intermetallic Ba10Au5Al (Fmm2, #42) by r2SCAN, for the best-conducting or the mean polarisation (remark: above a zero of ε1 at 3.60 eV that is too damped to count) => Epl of the lowest plasmon mode (best-conducting or average polarization) 8.03 eV
ordered Ga0.75Al0.25N (P63mc, #186), temperature: 300 by DFT (r2SCAN) => lattice thermal conductivity along the most conductive direction at 300 K (BTE, r2SCAN) 142.89 W/m·K, Tr(κL)/3 of the isotopically pure material at 300 K (BTE, r2SCAN functional) 148.36 W/m·K, 4ph scattering rate Γ_4ph normalised by the total rate for heat-carrying modes at 300 K (BTE with r2SCAN force constants) 2.8 %, phonon mean free path at 50% cumulative lattice thermal conductivity at 300 K (BTE, r2SCAN) 655.4 nm, κL along a at 300 K (BTE, r2SCAN) 135.65 W/m·K, κ_lat,b (300 K, BTE, r2SCAN) 135.65 W/m·K
Ti2YLaO5S2 (P4/nmm, #129), (001) slab by DFT (r2SCAN) => valence band maximum below the vacuum level 6.48 eV
WBO3 (P6322) by Boltzmann equation in r2SCAN+U => wave-like tunneling fraction of the lattice thermal conductivity at 300 K from the Boltzmann transport equation with r2SCAN+U 0.55 %, r2SCAN+U BTE mode-averaged phonon linewidth normalized by frequency at 300 K 0.77 %
GeSb2O5 (Cmc21, #36) by a calculation of effective masses (r2SCAN on PBE0's structure, without spin-orbit coupling) => mean hole effective mass mh* 2.57 mₑ, smallest principal effective mass of holes 1.28 mₑ, highest hole effective mass in any crystal direction 18.72 mₑ, hole DOS mass 5.04 mₑ, energy separation between the highest and second-highest valence bands at the VBM k-point 0.63 eV, minimum splitting between the top two valence bands near the VBM 0.13 eV
tin vanadium oxide (SnV6O12) (R-3, #148) by r2SCAN, for the best-conducting or the mean polarisation (remark: above a zero of ε1 at 0.71 eV that is too damped to count) => Epl of the lowest plasmon mode (best-conducting or average polarization) 11.09 eV
cadmium telluride (CdTe2) (Pnnm, #58), (110) slab by r2SCAN+rVV10 => specific surface energy 0.38 J/m²
CrTaO4 (P2/m) by r2SCAN+U => formation enthalpy -2.77 eV per atom
Ca2AuIn8 (P4/mmm), (113) surface by DFT (r2SCAN) => specific surface energy 0.55 J/m²
cadmium gold tin sulfide (CdAu2SnS4) (P-42c, #112) by DFT (r2SCAN) => magnetization M 0.00 μB/atom
zinc iridium telluride (ZnIr2Te4) (Fd-3m, #227) by r2SCAN+rVV10 with the gap of HSE06, with independent particles => 365 nm k value of the film 2.25, film n at 365 nm 3.44
Re2MgSr2NaO9 (P4/mmm, #123) by DFT (r2SCAN) => calculated bandgap 0.00 eV